DFT results

Crystal; Space group; Functional; Remark; Formation energy [eV per atom]
NbAuIn; No. 194; DFT-PBEsol; -; -0.03
Sr2TiO3F2; No. 129; vdW-DF-C09; doubtful: it includes the strain energy of another functional's geometry; -3.75
LaMgGeI; R-3m; r²SCAN+D3(BJ); -; -1.22
Ca4Hf3O10; I4/mmm; DFT-PBEsol; -; -3.31